Calculated properties

We ran rev-vdW-DF2 on the reaction Si2H6* → 2 SiH3* on Si-terminated tetragonal WSi2(112) precovered with 9.6 CO per nm² (1.24 nm² cell) (remark: the layer has a lower arrangement that the search missed; the saddle has no imaginary mode on a rigid slab; the surface itself rearranges; counts from the reactant's rearranged layer; the top may be too high, as its layer is in a higher form than the reactant's; the search may have missed a lower arrangement of the layer; may include a further rebuilding of the surface; the layer is metastable; DFT didn't follow the whole path) and found that its Si–Si distance at the transition state (breaking bond) is 3.23 angstrom, its Bader charge on the adsorbate in the transition state (net) is 0.16 e and its ΔZPE‡ (forward) is 0.03 eV.

We ran r2SCAN+rVV10 on r2SCAN geometries on an extra Mn atom in amorphous Al2O3 (mean over cells' lowest sites) (remark: not checked against measurements; a learned potential made the glass; charge or spin leaves the guest in some cells) and found that its charge-state transition level (+2/+1) referenced to the VBM is 3.50 eV.

We ran DD-r2SCAN on Os on Ge's site in rutile GeO2 [P42/mnm] (in its lowest form at each charge) (remark: the spin is unsure; the supercell may bias an open shell's anisotropy; not checked against measurements) and found that its minimum principal component of the elastic dipole tensor, charge state +1, Fermi level at the valence band maximum (positive for expansion) is 6.7 eV, its intermediate principal component of the defect elastic dipole in charge state +1, Fermi energy at the valence-band maximum, positive for a defect that expands the host is 9.7 eV and its largest elastic dipole eigenvalue at charge +1, Fermi energy at the valence-band maximum (positive if the lattice expands) is 13.5 eV.

When the metathesis reaction In(C<sub>2</sub>H<sub>5</sub>)(CH<sub>3</sub>)<sub>2</sub> + Zn(C<sub>2</sub>H<sub>5</sub>)<sub>2</sub> → In(C<sub>2</sub>H<sub>5</sub>)<sub>2</sub>(CH<sub>3</sub>) + Zn(C<sub>2</sub>H<sub>5</sub>)(CH<sub>3</sub>) in the gas phase is calculated with PW6B95-D3(BJ) on a saddle from the learned potential OrbMol-v2 (remark: not checked against measurements; DFT didn't confirm this saddle), the electronic energy change from the separated reactants to the transition structure on the singlet potential energy surface is -28.0 kJ mol⁻¹.

When Al on La's site next to a vacancy of La in hexagonal La2O3 [P-3m1] (charge -3, C1 but nearly Cs symmetry, local vibrational mode: the 3rd highest of 4) is calculated with r²SCAN, the fraction of the mode's kinetic energy localized on the defect's Al atom is 0.41, the modal KE fraction (O neighbour, 1.81 Å from defect Al) is 0.38, the modal KE fraction (O neighbour, 1.82 Å from defect Al) is 0.11 and the angle between the c axis and the displacement of the defect Al atom is 78 deg.

We ran rev-vdW-DF2 on the reaction AlH(CH3)2* → AlH(CH3)* + CH3* on Al-terminated RuAl(100) precovered with 2.5 Me-amd per nm² (1.61 nm² cell, Me-amd: N,N'-dimethylacetamidinate) (remark: this method puts whole depositions too far uphill) and found that its reaction energy E<sub>rxn</sub>, non-interacting separate adsorbates is 0.08 eV.

When the cleavage of AlH(CH<sub>3</sub>)<sub>2</sub>* into Al(CH<sub>3</sub>)<sub>2</sub>* and H* on the (110) face of Al/Ni-terminated NiAl predosed with 1.2 iPr-dad per square nanometre (1.64 nm² cell, iPr-dad: 1,4-diisopropyl-1,4-diazabutadiene) is calculated with RPBE//rev-vdW-DF2 (remark: the clean surface's cell may differ in width), the coverage-induced shift of the transition-state energy from its clean-surface value, both relative to the gas phase is 0.37 eV.

When Cl on S's site next to interstitial H in 2H-WS2 [P63/mmc] (2H polytype, at the measured lattice, charge -1, Cs symmetry, local vibrational mode: the highest of 5, mainly a stretch of W-H) is calculated with r²SCAN, the H→D isotope shift of the defect's harmonic vibrational frequency is -391.0 cm⁻¹ and the harmonic H/D frequency ratio with the defect's H replaced by D is 1.407.